Computed values

Compound & Symmetry & System & Method & Result \\
\hline
Co$_5$Rh$_4$ & I4/mmm & - & GGA-PBEsol & density of states within about 0.4 eV of the Fermi energy 1.494 states/eV per atom; electron spin polarization in an energy window around E$_F$ -13.20 %; largest on-site spin moment 1.638 μB \\
Co$_7$Nb & Fm$\bar{3}$m & neutral cobalt on the niobium site, supercell of 32 atoms & GGA-PBEsol & density of states within about 0.4 eV of the Fermi energy 1.190 states/eV per atom; electron spin polarization in an energy window around E$_F$ -45.60 %; total spin magnetic moment of the cell 37.74 μB; largest on-site spin moment 1.769 μB \\